Computed values

Calculations on CsCrF3 (I4/mcm, #140) with hybrid DFT (HSE06) yield a calculated band gap of 4.29 eV.

With DFT (r2SCAN), we obtain for AgTeS (Cc) a heat of formation of -0.01 eV/atom.

With DFT (r2SCAN), we obtain for In4Sn3O12 (P-1, #2) a modulus of rigidity (G) of 71 GPa and an E of 190 GPa.

Calculations on MgSe (P4332, #212) with GW (G0W0 from HSE06) yield a calculated band gap of 4.08 eV. In experiments on MgSe (zincblende, F-43m), the band gap is 4.0 eV.